DFT results

Q: What does band alignment in G0W0 (on r²SCAN's bands) give for O8 W2 Zr1(001) surface (space group P-1, no. 2)?
A: The ionization energy (G0W0) is 9.79 eV and the electron affinity χ of the lowest-energy surface from G_0W_0 is 7.11 eV.

Task: estimate the the study of adsorption in HSE06+D4 (starting from r²SCAN+rVV10's structures) result for F1 I6 Nb3(010) surface (space group Cmce, no. 64) (slab: large).
Answer: E_ads of CO (HSE06+D4) -0.95 eV

Q: What does r²SCAN give for Al31 S30 Te18 V1 (space group P1, no. 1)?
A: The shear modulus is 21 GPa and the Young's modulus is 52 GPa.

Task: estimate the r²SCAN result for O12 S3 Y2 (space group R-3c, no. 167).
Answer: formation energy per atom -2.32 eV/atom
As measured, O12 S3 Y2 (phase not stated) has a formation enthalpy of -3952 kJ/mol, or -2.409 eV/atom (298 K).

Q: What does the study of adsorption in BEEF-vdW (on RPBE's structures) give for the (02-21) surface of PdTi4Te8 (space group P-3m1)?
A: The standard deviation of the chlorine adsorption energy over the BEEF-vdW ensemble is 0.30 eV.

Q: What does r²SCAN+rVV10 give for the (0001) surface of HfSn2S6 (space group P-31m)?
A: The valence band maximum below the vacuum level is 7.02 eV.

Task: estimate the HSE result for Fe6 Hf1 Si3 Ti2 (space group Immm, no. 71).
Answer: theoretical minimum direct band gap 2.07 eV and theoretical band gap with SOC 2.00 eV

Task: estimate the r²SCAN+rVV10 result for Tl4TiO4 (space group I-4).
Answer: acceptor ionisation energy in the hydrogen-like model 63.0 meV, acceptor Bohr radius 6.1 angstrom, donor level depth EC − ED (hydrogenic model) 22.8 meV, donor Bohr radius 16.6 angstrom and effective static dielectric constant seen by a point charge 19.0

Task: estimate the r²SCAN result for Nb2CoSi2 (space group C2/m).
Answer: total magnetic moment per atom 0.00 μ_B/atom

Task: estimate the GGA-PBEsol result for Al1 Be3 Cu1 O5(11-23) surface (space group R3m, no. 160) (remark: may be polar).
Answer: surface energy γ 1.81 J/m^2

Task: estimate the OFR2 result for Co1 Ga1 Pt2 (space group I4/mmm, no. 139).
Answer: formation energy per atom -0.39 eV/atom

Task: estimate the r²SCAN result for N6 Nb3 Sc1 (space group C2/m, no. 12).
Answer: compression modulus 171 GPa

Task: estimate the HSE result for zinkosite (ZnSO4).
Answer: formation energy per atom -1.50 eV/atom
Experimentally, it has a formation enthalpy of -982.8 kJ/mol, or -1.698 eV/atom (orthorhombic, 298 K).

Task: estimate the r²SCAN result for Co2 O7 Y2 (space group Fd-3m, no. 227).
Answer: total magnetic moment per atom 0.00 μ_B/atom

Q: What does HSE give for Re2Se3S (space group P-1)?
A: The volume is 22.9 Å³/atom.

Q: What does r²SCAN+rVV10 give for Ca1 Sc2 Te4 (space group P2/m, no. 10)?
A: The shear modulus is 26 GPa and the Young's modulus is 64 GPa.

Task: estimate the r²SCAN result for zinc-blende LiF.
Answer: total magnetic moment per atom 0.00 μ_B/atom

Q: What does r²SCAN+rVV10 give for BeCHF2 (space group P-3m1) (remark: no self-trapped carrier was found)?
A: The self-trapping energy of the hole polaron is 0.00 eV.

Q: What does GGA-PBEsol give for Ti12Al7Si17 (space group Amm2)?
A: The volume is 14.4 Å³/atom.

Q: What does r²SCAN give for N2 O3 Zr3 (space group P-1, no. 2)?
A: The E_compound − E_competing phases is 41 meV per atom.

Task: estimate the r²SCAN result for CrTaO4 (space group Pbcn).
Answer: volumetric mass density 7.79 g/cm³, E_compound − E_competing phases -24 meV per atom and cohesive energy Ec 6.64 eV/atom

Task: estimate the r²SCAN result for ordered spinel Li2MgMn3O8.
Answer: shear modulus 79 GPa and Young's modulus 198 GPa

Q: What does HSE give for O3 Tl1 V1 (space group Pbcm, no. 57)?
A: The theoretical VBM–CBM gap is 4.03 eV.

Q: What does RPBE give for the (101) surface of Yb2MgMnCo4Ni (space group Imma) (remark: on (101), next to Co, Mn and Yb)?
A: The DFT-RPBE N2 dissociation barrier relative to the adsorbed molecule is 0.77 eV and the RPBE dissociative adsorption energy of N2 (adjacent fragments) is -1.70 eV.